Simulation summary

Co1 Si3 Tb1 (space group No. 107) | r2SCAN, from the optical spectrum | ωp,intra 4.10 eV
Se1 Si2 (space group No. 18) | HSE06+D3 | heat of formation -0.10 eV per atom
Cd1 Mg1 Se2 (space group No. 115) | HSE06 | calculated smallest direct band-gap energy Eg,dir 2.44 eV | D_calc 4.43 g/cm3 | energy relative to competing phases 5 meV atom⁻¹
Ni3 Sc2 (space group No. 64) | r²SCAN | spin polarization P of the electric current (P < 0 for minority spin) 0.00 % | lowest plasma frequency ωp along any direction 2.58 eV | ωp (maximum over directions) 2.72 eV | resistivity × mean free path (ρλ) 20.1 10⁻¹⁶ Ω m² | minimum ρλ over the transport axes 18.3 10⁻¹⁶ Ω m² | resistivity times electron mean free path along the axis where the product is largest 21.5 10⁻¹⁶ Ω m²
In1 N1 O1 Sr1 (space group No. 29) | r²SCAN | phononic thermal conductivity κph parallel to the crystallographic a axis at 300 K from the BTE at the r2SCAN level 5.88 W/(m·K) | b-axis lattice thermal conductivity at 300 K from the Boltzmann transport equation with r2SCAN 4.51 W/(m·K) | c-axis lattice thermal conductivity at 300 K from the Boltzmann transport equation with r2SCAN 8.93 W/(m·K) | phonon MFP at 50% of cumulative κL at 300 K from the Boltzmann transport equation with r2SCAN 12.6 nm | direction-averaged phonon thermal conductivity of the isotopically pure crystal at 300 K from the Boltzmann transport equation with r2SCAN 6.48 W/(m·K) | four-phonon contribution to the total scattering rate of heat-carrying phonons at 300 K (BTE, r2SCAN) 5.5 %
Lu2(CN2)3 (space group R32) | r2SCAN+rVV10 | heat of formation -0.89 eV per atom
silver metagermanate (space group No. 19) | r²SCAN | D_calc 6.50 g/cm3 | energy relative to competing phases 15 meV atom⁻¹ | cohesion energy 4.00 eV per atom
MgPd2In4 (space group P4/mmm) | r²SCAN | calculated E_gap 0.00 eV
As3 Cu1 Sn2 (space group No. 9) | r2SCAN, with independent particles | Im(ñ) of the film at 365 nm 2.11 | film refractive index at 365 nm 3.14
As4 Be1 Sn2 Zn1 (101) surface (space group No. 82) | r2SCAN+rVV10 (remark: may be polar) | E_surf 0.98 J/m^2
Sb2SeS2 (space group Pnma) | HSE06+D3 | net magnetization 0.00 μ_B/atom
PZT 40/60 (space group No. 25) | r²SCAN | ε_elec from r2SCAN 5.79